AlSnSbO6 (P-31c), Nb incorporated on the Sn sublattice by r2SCAN with HSE06 band edges (remark: further charges may be stable) -> unpaired electrons (charge +1) 0.00, unpaired electrons (charge 0) 1
BaTiO3 (Amm2), (100) surface, ending in half a plane of BaO over TiO2, from the bulk band edges by hybrid DFT (HSE06) -> ionization energy 4.8 eV
bismuth triselenide (100) (P2_1/m), Se-terminated, with BiSe beneath by r2SCAN+rVV10 -> tensile surface stress averaged over directions 0.0 N/m
Y6MoO12 (R-3), C on O's site, site 18f at 0.03 0.22 0.4 by r2SCAN with HSE06 band edges (remark: further charges may be stable) -> emission width at 300 K (hole capture at charge +3) 0.59 eV